Calculations on a (10-11)-oriented surface of rhombohedral GeSb2Se2Te2 (No. 166) (7.1 Å film) with DFT-PBEsol yield a DOS within ~0.2 eV of EF of 0.364 states/eV per atom.
With DFT-PBEsol, we obtain for the (010) surface of Si2N2O (Cmc21) (8.3 Å film) an electron affinity χ of 3.57 eV.
With DFT-PBEsol, we obtain for tetragonal ruthenium dioxide (RuO2) (No. 136) a DOS within ~0.4 eV of EF of 0.642 states/eV per atom.
With DFT-PBEsol, we obtain for a neutral missing sulfur atom (v_S) (site 4 of 4) in monoclinic Mg3Cd3S4Se2 (No. 8) (36-atom cell) an average outward movement of the atoms coordinating the defect site of -0.141 Å and a greatest distance moved by any host atom of 1.061 Å.
Calculations on a neutral missing palladium atom (v_Pd) (10-fold site) in hexagonal Pd6AlBBi (No. 174) (27-atom cell) with DFT-r2SCAN yield a DOS within ~0.4 eV of EF of 0.336 states/eV per atom.
With r²SCAN+D3(BJ), we obtain for triclinic SnSi2GeO8 (No. 1) (remark: doubtful: it includes the strain energy of another functional's geometry) a mixing enthalpy with respect to C2 SnSi3O8 and C2 SnGe3O8 of 1.929 meV per atom.
Calculations on selenium-site antimony (Sb_Se) (site 1 of 3) in trigonal Pt2SSe3 (No. 156) (1 in 12) with optB88-vdW (remark: doubtful: the average over energy may be far from the value at the Fermi level itself, and can even change the other way) yield a DOS within ~0.4 eV of EF of 0.262 states/eV per atom.
With DFT-PBE, we obtain for a (0001)-oriented surface of hexagonal Mn3Sn (No. 194) (8.6 Å film) a surface energy γ of 1.56 J m⁻².
Calculations on orthorhombic titanium monosilicide (TiSi) (No. 65) with PET-MAD-S 1.6 (machine-learned potential) yield an average volume per atom of 14.5 Å^3/atom.
Calculations on a (11-20) thin film of HfNbC2 (about 8 Å thick ({110} on the underlying cubic axes), with V for the outermost Nb) with DFT-PBEsol yield a DOS within ~0.2 eV of EF of 0.301 states/eV per atom.
Calculations on In2Al8P5Sb5 (Cm) with MACE-MPA-0 (machine-learned potential) yield a formation energy per atom of -0.30 eV per atom.
With DFT-PBEsol, we obtain for a (100)-oriented surface of monoclinic sodium nickel oxide (10.0 Å film) a surface energy γ of 0.99 J m⁻².
With DFT-PBE, we obtain for a (100)-oriented surface of orthorhombic TaNbAsP (No. 44) (6.7 Å film) a DOS within ~0.2 eV of EF of 0.506 states/eV per atom.
With HSE06@PBE, we obtain for a (100)-oriented surface of tetragonal LiBeAs (No. 129) (5.6 Å film) an E_vac − E_VBM of 4.59 eV.
With DFT-PBE, we obtain for rhombohedral In2PSb (No. 160) a lattice parameter a of 4.452 Å, a c lattice constant of 21.92 Å, a density of 5.062 g/cm^3, a ⟨dNN⟩ of 2.660 Å and a smallest interatomic separation of 2.583 Å.
With PBE+D3(BJ), we obtain for tellurium-site antimony (Sb_Te) in trigonal Ga4TeSe3 (No. 156) (1 in 4) a computed electronic gap between occupied and empty levels of 0.000 eV.